Within DFT-r2SCAN, a Zn atom (bonded to 4 O; 2.86 Å from the defect) at an O vacancy holding one H (charge +1; as H on metal; the missing O was bonded to 1 In, 1 Ga and 2 Zn; nearest metals Zn at 2.1 Å, Ga at 2.1 Å, In at 2.1 Å, Zn at 2.3 Å and Zn at 3.3 Å) in amorphous InGaZnO4 (remark: not checked against measurements; a learned potential made the glass; without the cell's charged background, about 0.2 eV higher per unit of positive charge; with the core hole its sign may differ) is found to have a Zn 1s XPS binding energy shift (initial-state approximation) referenced to the mean of all Zn sites in the defect-free film of -0.26 eV and a defect-induced initial-state shift in the Zn 1s binding energy of the same atom of 0.06 eV.